First-principles data

- Ga2Zn2Au2Ca in No. 166, Ag_Au center, dopant: Ag, 12.5%: optB88-vdW N(E) within ~0.4 eV of E_F 0.369 states/eV per atom
- La6PtSe3S2 in P-1: MS-PBEl N(E) within ~0.4 eV of E_F 0.583 states/eV per atom
- In2Ag9Sr3 in No. 12: DFT (LDA) N(E) within ~0.4 eV of E_F 0.427 states/eV per atom
- BaCa2Au2 in Cmc21, La substituting for Ba, 1 in 6: GAM N(E) within ~0.4 eV of E_F 0.941 states/eV per atom
- InCuLa in No. 157: DFT-PBEsol N(E) within ~0.4 eV of E_F 0.654 states/eV per atom
- In2Cu7FeMg2 in No. 6, dopants far apart: DFT-HSE06 N(E) within ~0.4 eV of E_F 0.338 states/eV per atom, spin polarisation near the Fermi level -0.38 %, net spin magnetization integrated over the cell 5.595 μB, maximum atom-resolved spin moment 3.042 μB
- AlZnCu2Se4 in No. 121, Pb_Al center, 1 out of 4: DFT-PBEsol N(E) within ~0.4 eV of E_F 0.440 states/eV per atom
- Pt7VGe2 in No. 139, Hf_V center, 1 out of 5: r²SCAN+rVV10 N(E) within ~0.4 eV of E_F 0.462 states/eV per atom, spin polarisation near the Fermi level 27.42 %, net spin magnetization integrated over the cell 6.418 μB, maximum atom-resolved spin moment 1.690 μB
- W4TaS8Se2 in No. 1, As_Se center (site 2 of 2), 1 out of 4: optPBE-vdW (remark: doubtful: the average over energy may be far from the value at the Fermi level itself, and can even change the other way) N(E) within ~0.4 eV of E_F 0.325 states/eV per atom
- MoSnSe4 in No. 8, neutral V_Mo center, 36-atom supercell: DFT-r2SCAN N(E) within ~0.4 eV of E_F 0.325 states/eV per atom
- InAgZr2 in No. 139, Ga_In center, 1 out of 8: DFT-r2SCAN N(E) within ~0.4 eV of E_F 0.904 states/eV per atom
- In2Al2NAs3 in Amm2, neutral In vacancy (next to 2 As and 2 N), 32-atom cell: DFT-r2SCAN N(E) within ~0.4 eV of E_F 0.323 states/eV per atom